Simulation summary

Compound, Space group, System, Functional, Ground-state q_Bader(Te) [e], Bader charge difference Δq of Te (defective minus pristine crystal) [e]
zinc-blende CdTe, F-43m, "Na on Cd's site, charge -1, atom: Te with 3 Cd at 2.79 Å and 1 Na at 2.95 Å, 2.9 Å from the defect", r2SCAN, -0.72, -0.11